First-principles data

With PBEsol, we obtain for a (0001)-oriented Hf3Sb surface (space group P63/mmc) (film 10.3 angstroms in thickness) a N(E) within ~0.2 eV of EF of 0.756 states/eV per atom.
With PBEsol, we obtain for the (10-11) surface of Au4Cu (space group R-3m) (10.1 Å film) a N(E) within ~0.2 eV of EF of 0.315 states/eV per atom.
Calculations on LaCu2Sn2 (space group P4/nmm) with PBEsol (remark: doubtful) yield a N(E) within ~0.2 eV of EF of 0.336 states/eV per atom.
With r2SCAN, we obtain for a (110)-oriented TiHfCN surface (space group P4/mmm) (film 8.9 angstroms in thickness) a N(E) within ~0.2 eV of EF of 0.241 states/eV per atom.